DFT results

At the SevenNet-0 (machine-learned potential) level, Fe4Pd3Ni (space group C2/m) shows an atomic volume of 12.9 Å³ per atom. According to TASK, BiAs3Se6(010) surface (space group P2_1/m) (7.7 Å thin film) has an ionization energy of 5.38 eV. At the HSE level, Pd2Au3CuSn6(10-10) surface (space group P-3m1) (10.9 Å thin film) (remark: doubtful: it includes the strain energy of another functional's geometry) shows an E_surf of 0.80 J/m2. At the GGA-PBEsol level, rock-salt hafnium nitride shows a D(E) averaged from about 0.4 eV below to about 0.4 eV above EF of 0.294 states/eV per atom.